Task: estimate the rMS-RPBEl result for W substituting for Nb in YNb₂Pd₉ [P4/mmm, No. 123] (1 in 8).
Answer: average DOS within approximately ±0.4 eV of the Fermi level 0.871 states/eV per atom

Q: What does GGA-PBEsol give for Li substituting for Cu in Pt₂CuZn [P4/mmm, No. 123] (1 in 8)?
A: The average DOS within approximately ±0.4 eV of the Fermi level is 0.533 states/eV per atom.